Computed values

[PBEsol] ordered AlP0.5Sb0.5 [P3m1] (remark: doubtful: the gap is so narrow that the bands may be inverted): electron effective mass = 0.16 m0
[PBEsol] BaSr2Ti3O9 [P-3m1], +0.75% biaxial strain in the (0001) plane (remark: doubtful: the result may have an error that comes from the set-up or the analysis): electron effective mass = 0.57 m0
[LDA] SnGe2N4 [Imma], +1.5% biaxial strain in the (001) plane, other dimensions held (remark: doubtful: the gap is so narrow that the bands may be inverted): electron effective mass = 0.10 m0
[r2SCAN] cubic perovskite SrSnO3: electron effective mass = 0.23 m0
[PBEsol] Ba2TiSnO6 [P4/mmm], +3% uniaxial strain along [100]: electron effective mass = 0.39 m0
[PBE] Cd4HgZnS6 [Cm], at 1 GPa: electron effective mass = 0.10 m0
[rev-vdW-DF2] Sn3ZnO4 [R3m], at 2 GPa: electron effective mass = 0.67 m0
[PBEsol] SnSi2O6 [C2], on the lattice of GeSi2O6: electron effective mass = 0.52 m0
[RPBE] Sc2Ge2Se5 [P-3m1]: electron effective mass = 0.26 m0
[PBEsol] SiO2 [I-4m2], -1.5% biaxial strain in the (100) plane: electron effective mass = 0.64 m0; vs experiment: SiO2 (amorphous): electron mass = 0.5 m_e (film, tunnelling effective mass, thermally grown thin oxide, Fowler-Nordheim tunnelling)
[PBE] HfTi3O8 [C2/m], -1.5% uniaxial strain along [010] (remark: doubtful): electron effective mass = 0.85 m0
[r2SCAN] B3P2As [I-4m2], +0.5% uniaxial strain along [100]: electron effective mass = 0.32 m0
[PBEsol] Cs2CdPbBr6 [Fm-3m], -2% biaxial strain in the (001) plane: electron effective mass = 0.26 m0
[PBE] LaAl2BO6 [R32]: electron effective mass = 0.45 m0
[PBEsol] Y4AlN5 [R-3m] (remark: doubtful: the gap is so narrow that the bands may be inverted): electron effective mass = 0.20 m0
[r2SCAN] GaAl2PAs2 [P3m1], +1.5% uniaxial strain along [0001]: electron effective mass = 0.34 m0
[PBEsol] CsPt2Se3 [R-3m], on the lattice of CsPt2S3: electron effective mass = 0.34 m0
[PBEsol] MgZn2O3 [R3], +2.4% biaxial strain in the (0001) plane: electron effective mass = 0.21 m0
[r2SCAN+rVV10] ScB2N3 [Fmm2], on the lattice of AlB2N3: electron effective mass = 0.66 m0
[PBEsol] Pb3Ge2Te5 [R-3m], +1% biaxial strain in the (10-10) plane: electron effective mass = 0.11 m0
[PBE] InAlO3 [R3c], +1.5% biaxial strain in the (0001) plane: electron effective mass = 0.26 m0
[PBE] YOCl [Cmme], on the lattice of NdOCl (remark: doubtful): electron effective mass = 1.03 m0
[PBEsol] Sr2ScNbO6 [P4/mmm] (remark: doubtful): electron effective mass = 0.42 m0
[GLLB-SC] ordered Hg0.5Zn0.5S [P63mc], at 1.5 GPa: electron effective mass = 0.12 m0